Computed values

We ran r²SCAN+rVV10 on a Cu atom occupying an Ir lattice site (CuIr) (site 1 of 3) in Ir₄ScLa₂Sb₃ (space group C222) (1 in 12) (remark: doubtful: it includes the strain energy of another functional's geometry) and found that its ΔE_sub is 0.31 eV. When an As atom occupying a C lattice site (AsC) (site 6 of 6) in GeSi₃C₃Sn (space group P1) (1 in 12) is calculated with DFT (LDA) (remark: doubtful: it includes the strain energy of another functional's geometry), the ΔE_sub is 0.57 eV. We ran DFT-PBEsol on a Cd atom occupying a Pd lattice site (CdPd) in PdRh₇ (space group Fm3̄m) (1 in 4) and found that its ΔE_sub is 0.24 eV. When a Sn atom occupying a Ga lattice site (SnGa) in rocksalt gallium telluride (1 in 27) is calculated with optB86b-vdW (remark: doubtful: it includes the strain energy of another functional's geometry), the ΔE_sub is 0.16 eV.